Simulation summary

With r²SCAN+U, we obtain for the Ca2MnO4 (101) surface in I41/acd (top layer O, then CaO and Mn) a m_loc of the uppermost Mn sites of 2.40 μB.

Calculations on the (31-1) surface of Sr2MgReO6 in C2/m (ending in O over O) with DFT (r2SCAN) yield a m_loc of the uppermost Re sites of 0.26 μB.

Calculations on the (110) surface of Rb4Fe2S5 in P-1 (ending in Rb over 2 Rb) with r²SCAN+rVV10 yield a m_loc of the uppermost Fe sites of 3.42 μB.

Calculations on the (110) surface of Co3ZnGa2 in P4/mmm (ending in Co3ZnGa2 over Co3ZnGa2) with DFT (r2SCAN) yield a m_loc of the uppermost Co sites of 1.55 μB.

Calculations on the Ba4YMn3O12 (10-11) surface in R-3m (top layer half a plane of Y, then Ba) with DFT (r2SCAN) yield a m_loc of the uppermost Mn sites of 1.63 μB.

Calculations on the Bi2FeSbO8 (001) surface in Cmmm (top layer half a plane of FeO2, then Bi) with DFT (r2SCAN) yield a m_loc of the uppermost Fe sites of 2.76 μB.

Calculations on the (31-42) surface of NiSc7Br12 in R-3 (ending in Sc over NiSc5Br12) with r²SCAN+rVV10 yield a m_loc of the uppermost Sc sites of 0.29 μB.

With r²SCAN+U, we obtain for the alpha-NaFeO2 (10-14) surface in R-3m (top layer O, then NaFe) a m_loc of the uppermost O sites of 0.29 μB and a m_loc of the uppermost Fe sites of 3.90 μB.

Calculations on the Na2Cu2Si4O11 (001) surface in P-1 (top layer O, then Cu) with DFT (r2SCAN) yield a m_loc of the uppermost Cu sites of 0.62 μB.

Calculations on the (001) surface of V2P5O16 in P2/c (ending in O over PO) with DFT (r2SCAN) yield a m_loc of the uppermost V sites of 1.11 μB.

Calculations on the Cu2Te2O5Cl2 (001) surface in P-4 (top layer Cu2O2, then 2 Cl) with DFT (r2SCAN) yield a m_loc of the uppermost Cu sites of 0.64 μB.

Calculations on the SrAg2NiF6 (10-1) surface in P21/c (top layer F, then F, F and Ag) with r²SCAN+U yield a m_loc of the uppermost Ni sites of 1.72 μB.

Calculations on the C14H20CoCuN4O12 (100) surface in P-1 (top layer O, then H and HO) with r²SCAN+rVV10 yield a m_loc of the uppermost Cu sites of 0.64 μB and a m_loc of the uppermost Co sites of 2.58 μB.

Calculations on the Rh2CoSn (101) surface in I4/mmm (top layer half a plane of Co, then Rh) with DFT (r2SCAN) yield a m_loc of the uppermost Co sites of 2.19 μB and a m_loc of the uppermost Rh sites of 0.26 μB.

With DFT (r2SCAN), we obtain for the GdNiP (0001) surface in P63/mmc (top layer half a plane of Gd, then NiP, pattern: 2 of 2 that end so) a m_loc of the uppermost Gd sites of 7.12 μB.

Calculations on the SrCo2GeN (112) surface in Cmcm (top layer Co, then Ge) with DFT (r2SCAN) yield a m_loc of the uppermost Co sites of 1.19 μB.

Calculations on the NaFe(SO4)F·2H2O (001) surface in P21/m (top layer O, then O and 2 H) with r²SCAN+U yield a m_loc of the uppermost Fe sites of 3.43 μB.

Calculations on the (101) surface of Ca2NiN2 in I4/mmm (ending in Ca over N) with DFT (r2SCAN) yield a m_loc of the uppermost Ni sites of 1.06 μB.

With DFT (r2SCAN), we obtain for the Cr3N2 (10-10) surface in R-3c (top layer half a plane of Cr3N2, then Cr3N2) a m_loc of the uppermost Cr sites of 2.49 μB.

With DFT (r2SCAN), we obtain for the 6H-perovskite Ba3LaRu2O9 (10-10) surface (top layer half a plane of Ba2La2, then O) a m_loc of the uppermost Ru sites of 1.27 μB.

With r²SCAN+U, we obtain for the (100) surface of CoB2O4 in C2/c (ending in B over 2 O) a m_loc of the uppermost Co sites of 2.59 μB.

Calculations on the Fe3Co (110) surface in P4/mmm (top layer half a plane of FeCo, then 2 Fe) with DFT (r2SCAN) yield a m_loc of the uppermost Fe sites of 3.07 μB and a m_loc of the uppermost Co sites of 2.04 μB.

Calculations on the Mn2SiO4 olivine (110) surface (top layer 2 O, then SiO) with r²SCAN+U yield a m_loc of the uppermost Mn sites of 3.95 μB.

With DFT (r2SCAN), we obtain for the hexagonal Mn3Ga (0001) surface (top layer Mn3Ga, then Mn3Ga) a m_loc of the uppermost Mn sites of 4.03 μB.